Calculated properties

Crystal, Space group, System, Functional, Remark, Site-projected net spin of p character (PAW sphere) [electrons]
ordered Hf0.5Zr0.5O2, "Pc, no. 7", "nearest-neighbor N_O–Y_Zr pair, polar orthorhombic phase, Hf and Zr in alternate (001) planes, charge +3, spin 1/2, on the O site with 1 Hf and 2 Zr at a mean 2.11 Å, about C1 symmetry, nucleus: O with 1 N at 1.33 Å, 2 Hf at 2.24 to 2.25 Å and 1 Zr at 2.69 Å, 1.33 Å from the atom with the most spin", HSE, -, 0.171
wurtzite GaN, P63mc, "Mn on Ga's site next to a vacancy of Ga, charge -3, spin 2, about Cs symmetry, nucleus: N with 1 Mn at 1.83 Å and 2 Ga at 1.87 Å, 1.83 Å from the atom with the most spin", HSE, may be spin-contaminated, -0.205
monoclinic ZrO2, P21/c, "N on O's site next to interstitial F, charge -1, spin 1/2, on the O site with 3 Zr at a mean 2.09 Å, about C1 symmetry, nucleus: N with 3 Zr at 2.12 to 2.18 Å and 1 F at 2.16 Å, part of the defect and with the most spin", HSE, this charge is never the stable one, 0.529
alpha-Al2O3, R-3c, "N on O's site next to Zn on Al's site, charge 0, spin 1, about C1 symmetry, nucleus: O with 4 Al at 1.85 to 2.03 Å, 2.7 Å from the atom with the most spin", HSE, -, 0.034
monoclinic HfO2, P21/c, "La on Hf's site next to N on O's site, charge -1, spin 1/2, on the O site with 4 Hf at a mean 2.20 Å, about C1 symmetry, nucleus: N with 3 Hf at 2.17 to 2.24 Å and 1 La at 2.42 Å, part of the defect and with the most spin", HSE, this charge is never the stable one, 0.519
rutile SnO2, -, "nearest-neighbor Al_Sn–Zn_Sn pair, charge -2, spin 1/2, about Cs symmetry, nucleus: O with 1 Al at 1.96 Å and 2 Sn at 2.05 to 2.06 Å, 2.69 Å from the atom with the most spin, mean of 2 alike", HSE, -, 0.018
wurtzite AlN, -, "nearest-neighbor Sc_Al–Zr_Al pair, charge 0, spin 1/2, about C1 symmetry, nucleus: N with 3 Al at 1.86 to 1.89 Å and 1 Zr at 2.12 Å, 2.12 Å from the atom with the most spin", HSE, -, 0.018